Simulation summary

1. L10 iron palladium (P4/mmm, #123), neutral Fe vacancy (V_Fe), Fe-rich: DFT (r2SCAN) formation energy 1.34 eV
2. BaIr4Bi12 (Im-3), (301) surface: DFT (r2SCAN) surface energy 0.77 J/m2
3. Ac4Be3O9 (Aem2, #39): hybrid DFT (HSE06) calculated least direct gap 5.48 eV
4. zircon-type scandium arsenate (I41/amd, #141): DFT (r2SCAN) volume 11.5 Å³/atom
5. Ac3GeTe2 (I4/mmm, #139): r²SCAN+rVV10 formation energy -1.56 eV/atom
6. LuZr2TaPbC3 (P-6m2, #187): DFT (r2SCAN) density 10.46 g/cm³, energy above competing phases 15 meV/atom, cohesive energy 6.99 eV/atom, states at Fermi level 0.27 per eV per atom
7. boron nitride (BN) (P63mc, #186): r²SCAN+rVV10 (remark: no self-trapped carrier was found) hole self-trapping energy 0.00 eV
8. BaLaPd4GeSi3 (P4/mmm, #123): DFT (r2SCAN) formation energy -0.81 eV/atom
9. Pr2ZrS5 (Pnma, #62): r²SCAN+rVV10 bulk modulus 85 GPa
10. ordered RbCdBr0.5Cl2.5 (Pmc21, #26): r²SCAN+rVV10 binding energy of a hydrogen-like donor 85.35 meV, orbital radius of a hydrogen-like donor 9.7 Å, static permittivity that screens a point charge 9.7
11. (001)-oriented Bi2Si2O7 surface (C2/m, #12): DFT (r2SCAN) surface energy 0.53 J/m2
12. (112)-oriented Pt2Ge surface (I4/mmm, #139): DFT (r2SCAN) surface energy 1.28 J/m2
13. Ba5Zr4O12 (I4/mmm, #139): DFT (r2SCAN) formation energy -3.37 eV/atom
14. (001)-oriented ZrWSi surface (Pnma, #62): DFT (r2SCAN) work function 4.15 eV
15. MgSc8SiS10 (P-1, #2): DFT (r2SCAN) volume 19.8 Å³/atom
16. rock-salt zirconium nitride: DFT (PBEsol) magnetic moment 0.00 μB/atom